Calculated properties

Within GFN1-xTB (tight binding), As3 In5 P2 (space group I-4m2) (+1.6% biaxial strain in the (110) plane) is found to have an E(ε) − E(0) of 2.383 meV per atom and an average in-plane normal stress (+ tensile, − compressive) of 0.867 GPa.
Within PET-OMAD-S (machine-learned potential), α-NbPt<sub>3</sub> (+1% biaxial strain in the (001) plane) is found to have an E(ε) − E(0) of 3.943 meV per atom and an average in-plane normal stress (+ tensile, − compressive) of 4.069 GPa.
Ge2 In4 La3 (space group C2/m) (+3% biaxial strain in the (001) plane, other dimensions held) was studied in PET-OMAD-S (machine-learned potential), where its E(ε) − E(0) equals 19.41 meV per atom and its average in-plane normal stress (+ tensile, − compressive) equals 3.566 GPa.
Co6 Ru1 (space group C2/m) (-0.5% biaxial strain in the (100) plane) was studied in MACE-MPA-0 (machine-learned potential), where its E(ε) − E(0) equals 0.576 meV per atom and its average in-plane normal stress (+ tensile, − compressive) equals -1.639 GPa.
Within r2SCAN+D3(BJ), I7 Nb3 Te1 (space group P3m1) (-0.8% uniaxial strain along [11-20]) is found to have an E(ε) − E(0) of 0.584 meV per atom and a uniaxial normal stress (compression negative) of -0.671 GPa.
Within PET-OMat-S+D3(BJ) (machine-learned potential), C<sub>6</sub>H<sub>7</sub>N<sub>3</sub>O<sub>3</sub> (space group P2<sub>1</sub>/c) (+0.8% biaxial strain in the (001) plane) is found to have an E(ε) − E(0) of 0.121 meV per atom and an average in-plane normal stress (+ tensile, − compressive) of 0.252 GPa.
Ga1 Rh1 (space group P2<sub>1</sub>3) (+2% biaxial strain in the (001) plane) was studied in PBEsol, where its E(ε) − E(0) equals 9.449 meV per atom and its average in-plane normal stress (+ tensile, − compressive) equals 5.454 GPa.
Cs2 F6 Li1 Rh1 (space group P-3m1) (-1% uniaxial strain along [11-20]) was studied in PET-MAD-S 1.6 (machine-learned potential), where its E(ε) − E(0) equals 0.207 meV per atom and its uniaxial normal stress (compression negative) equals -0.396 GPa.
Within MACE-MPA-0 (machine-learned potential), Ge4 Ni4 Pt3 (space group P3m1) (+2.4% uniaxial strain along [0001], other dimensions held) is found to have an E(ε) − E(0) of 3.825 meV per atom and a uniaxial normal stress (compression negative) of 3.437 GPa.
Within r2SCAN, Au2 Ba3 P4 Zn2 (space group P-3m1) (-3% biaxial strain in the (0001) plane, other dimensions held) (remark: doubtful) is found to have an E(ε) − E(0) of 24.37 meV per atom.
Hf3 O8 Zr1 (space group Amm2) (+3% biaxial strain in the (001) plane, other dimensions held) was studied in PBEsol, where its E(ε) − E(0) equals 35.78 meV per atom and its average in-plane normal stress (+ tensile, − compressive) equals 16.33 GPa.
Within SevenNet-l3i5 (machine-learned potential), NiPd5Si3 (space group I-4m2) (-0.5% uniaxial strain along [100]) is found to have an E(ε) − E(0) of 0.143 meV per atom and a uniaxial normal stress (compression negative) of -0.590 GPa.
Within SCAN+rVV10, antimony telluride (space group P-3m1) (+3% uniaxial strain along [1-100], other dimensions held) is found to have an E(ε) − E(0) of 6.078 meV per atom and a uniaxial normal stress (compression negative) of 1.909 GPa.
Within r2SCAN, In4Al3Sb2As5 (space group R3m) (-0.8% biaxial strain in the (10-10) plane) is found to have an E(ε) − E(0) of 1.211 meV per atom and an average in-plane normal stress (+ tensile, − compressive) of -0.901 GPa.
Within r2SCAN, Hg2Be2SeTe3 (space group P3m1) (+0.8% biaxial strain in the (10-10) plane) is found to have an E(ε) − E(0) of 0.995 meV per atom and an average in-plane normal stress (+ tensile, − compressive) of 0.711 GPa.
Within PBEsol, N3 Ti2 Zr1 (space group I4/mmm) (-2.25% uniaxial strain along [110]) (remark: doubtful) is found to have an E(ε) − E(0) of 9.406 meV per atom.
MnAl3 (space group P42/mnm) (+1.6% biaxial strain in the (001) plane) was studied in PET-OMat-S (machine-learned potential), where its E(ε) − E(0) equals 3.236 meV per atom and its average in-plane normal stress (+ tensile, − compressive) equals 1.970 GPa.
Au1 Cu1 Sn8 (space group C222) (-0.8% biaxial strain in the (010) plane) was studied in r2SCAN, where its E(ε) − E(0) equals 1.103 meV per atom and its average in-plane normal stress (+ tensile, − compressive) equals -0.871 GPa.
strontium stannate (space group Imma) (+3.6% uniaxial strain along [010]) was studied in rigid-ion Morse (force field), where its E(ε) − E(0) equals 10.91 meV per atom and its uniaxial normal stress (compression negative) equals 6.982 GPa.
Nb3 O9 Pb2 Sn1 (space group Cmmm) (+2.25% shear strain between [100] and [001]) was studied in PET-OMAD-S (machine-learned potential), where its E(ε) − E(0) equals 0.598 meV per atom and its shear stress equals 0.661 GPa.
Cs2 Li2 O4 Rh1 (space group Immm) (+3% biaxial strain in the (001) plane) was studied in PBEsol (remark: doubtful: two programs disagree under PBEsol), where its E(ε) − E(0) equals 11.00 meV per atom.
Within r2SCAN, Rh5PtNi4 (space group P3m1) (-1.2% uniaxial strain along [0001]) (remark: doubtful) is found to have an E(ε) − E(0) of 2.024 meV per atom and a uniaxial normal stress (compression negative) of -3.767 GPa.
corundum-type Mg<sub>4</sub>Ta<sub>2</sub>O<sub>9</sub> (+1.5% biaxial strain in the (0001) plane) was studied in MACE-MPA-0 (machine-learned potential), where its E(ε) − E(0) equals 4.979 meV per atom and its average in-plane normal stress (+ tensile, − compressive) equals 4.662 GPa.
Co2 Nb1 (space group P6<sub>3</sub>/mmc) (-3% biaxial strain in the (10-10) plane) was studied in r2SCAN (remark: doubtful), where its E(ε) − E(0) equals 17.49 meV per atom and its average in-plane normal stress (+ tensile, − compressive) equals -7.376 GPa.
Within PET-MAD-S 1.6+D3(BJ) (machine-learned potential), Hf4 S3 Se7 Sn1 (space group P3m1) (+1.6% uniaxial strain along [1-100]) is found to have an E(ε) − E(0) of 2.145 meV per atom and a uniaxial normal stress (compression negative) of 1.754 GPa.
NiGe (space group P213) (+1% uniaxial strain along [111]) was studied in PBEsol, where its E(ε) − E(0) equals 0.510 meV per atom and its uniaxial normal stress (compression negative) equals 1.257 GPa.
Within PET-MAD-S 1.6+D3(BJ) (machine-learned potential), ZrSnS2Se2 (space group P3m1) (+2.4% biaxial strain in the (0001) plane, other dimensions held) is found to have an E(ε) − E(0) of 13.78 meV per atom and an average in-plane normal stress (+ tensile, − compressive) of 3.543 GPa.
Within PET-OMat-S (machine-learned potential), silver aluminum sulfide (space group P3m1) (-1% uniaxial strain along [11-20]) (remark: doubtful: this method may have relaxed the cell to another structure than the given one) is found to have an E(ε) − E(0) of 0.005 meV per atom and a uniaxial normal stress (compression negative) of -0.405 GPa.
Within r2SCAN, Bi1 La1 O6 Sn2 (space group R-3) (+1.5% uniaxial strain along [11-20], other dimensions held) is found to have an E(ε) − E(0) of 0.859 meV per atom and a uniaxial normal stress (compression negative) of 1.468 GPa.
Within GFN1-xTB (tight binding), Bi4 In1 Se7 (space group P-3m1) (+2% biaxial strain in the (0001) plane, other dimensions held) is found to have an E(ε) − E(0) of 6.375 meV per atom and an average in-plane normal stress (+ tensile, − compressive) of 1.963 GPa.
Within SevenNet-l3i5 (machine-learned potential), Ti2V4Pd3 (space group Fmm2) (+3% shear strain between [010] and [001]) is found to have an E(ε) − E(0) of 2.420 meV per atom and a shear stress of 1.751 GPa.
Within vdW-DF3-opt1, Cd4 Mg3 S2 Se5 (space group R3m) (+2.4% biaxial strain in the (11-20) plane) is found to have an E(ε) − E(0) of 8.935 meV per atom and an average in-plane normal stress (+ tensile, − compressive) of 2.803 GPa.